Simulation summary

When Ti5CuSb2 (titanium copper antimonide) in I4/mcm, No. 140 is calculated with DFT (r2SCAN), the bulk modulus B_0 is 123 GPa. When HfMnAl in Amm2 is calculated with DFT (r2SCAN), the net magnetic moment μ is 0.34 μB/atom. We ran DFT (r2SCAN) on cesium hydrogen monofluorophosphate (CsHPO3F) in P-1, No. 2 and found that its ΔH_f is -2.29 eV atom⁻¹. We ran r²SCAN+rVV10 on NaAl(SO4)2 in C2/m and found that its ΔH_f is -2.06 eV atom⁻¹. When the (221) surface plane of Ta6AlSb (tantalum aluminum antimonide) in Pm-3, No. 200 is calculated with DFT (r2SCAN), the specific surface energy is 2.10 J/m^2. When the (101) surface plane of Co2Mn3O8 (cobalt manganese oxide) in Pmn21, No. 31 is calculated with DFT (r2SCAN) (remark: may be polar), the specific surface energy is 1.31 J/m^2. We ran DFT (r2SCAN) on HfZr2Rh3 in P-3m1 and found that its volume per atom is 17.5 A^3/atom. We ran DFT (PBEsol) on CaTi2O4 (calcium titanium oxide) in Cmcm, No. 63 and found that its ρ_calc is 4.52 g/cm3, its E_compound − E_competing phases is 25 meV per atom and its N(E_F) is 0.36 per eV per atom. We ran r²SCAN+rVV10 on the (110) surface plane of KSbS2 in C2/c, No. 15 and found that its specific surface energy is 0.27 J/m^2. We ran r²SCAN+rVV10 on Gd(C6H4O3N)(SO4)·2H2O in P-1, No. 2 and found that its bulk modulus B_0 is 24 GPa. We ran DFT (r2SCAN) on G-phase Al16Co7Ti6 and found that its ρ_calc is 4.71 g/cm3, its E_compound − E_competing phases is 23 meV per atom, its E_coh is 4.58 eV atom⁻¹ and its N(E_F) is 0.62 per eV per atom. We ran DFT (r2SCAN) on the (10-10) surface plane of Mn-Ru compound MnRu3 in P63/mmc, No. 194 and found that its specific surface energy is 2.69 J/m^2.